NiPdCu<sub>8</sub>In<sub>2</sub> intermetallic (#71) was studied in vdW-DF2, where its near-Fermi-level density of states (DOS, window half-width ≈ 0.4 eV) equals 0.409 states/eV per atom.

the cesium gold cadmium selenide CsAuCdSe<sub>2</sub> (#67) was studied in DFT (r2SCAN), where its lowest zone-centre optic mode frequency (negative when imaginary) equals 31.32 cm-1, its ⟨ε<sub>∞</sub>⟩ equals 5.116 and its static refractive index n(0) averaged over directions equals 2.262.

Bi2Sb4O8S (P-1) was studied in DFT (PBEsol), where its ⟨ε<sub>∞</sub>⟩ equals 7.230 and its static refractive index n(0) averaged over directions equals 2.689.

Within PET-OMat-S+D3(BJ) (machine-learned potential), In<sub>3</sub>GaSe<sub>2</sub>S<sub>2</sub> (#160) is found to have a mean atomic volume of 26.5 Å³ per atom.

Ga3BiSeTe5 (Cm) was studied in r2SCAN+rVV10, where its crystal density equals 6.094 g/cc, its mean nearest-neighbour distance equals 2.630 Å, its unit-cell edge length a equals 21.76 Å, its b lattice parameter equals 4.122 Å, its c-axis length equals 6.898 Å and its conventional unit-cell parameter β equals 90.16 deg.

CaIrRuSn<sub>2</sub> intermetallic (#119) was studied in DFT-LDA (remark: doubtful: it includes the strain energy of another functional's geometry), where its E<sub>form</sub> equals -0.27 eV per atom.

Within SCAN+rVV10, the strontium copper oxide Sr<sub>2</sub>CuO<sub>4</sub> (#139) (pressure: 16 GPa) is found to have a near-Fermi-level density of states (DOS, window half-width ≈ 0.2 eV) of 0.191 states/eV per atom.

Within DFT (r2SCAN), Y2ZrN3 (P-3m1) (at 4 GPa) is found to have a near-Fermi-level density of states (DOS, window half-width ≈ 0.2 eV) of 0.180 states/eV per atom.

Within hybrid DFT (HSE06), CaHgBr2 (R-3m) is found to have a calculated electronic band gap of 3.80 eV.

Cu3InSb (P-6m2) was studied in DFT (PBEsol), where its lowest zone-centre optic mode frequency (negative when imaginary) equals 15.81 cm-1.

LaAgO2 (P63/mmc) was studied in DFT (PBEsol), where its static ε<sub>r</sub> equals 11.8.

Within hybrid DFT (HSE06), Ni<sub>2</sub>Ga<sub>2</sub>Pb intermetallic (#164) is found to have a C<sub>33</sub> of 223.1 GPa, a C<sub>44</sub> of 40.40 GPa, a Poisson's ratio (Voigt–Reuss–Hill average) of 0.366, a polycrystalline P-wave velocity of 3.921 km/s, a polycrystalline transverse sound velocity of 1.802 km/s and a Θ<sub>D</sub> (elastic) of 239.4 K.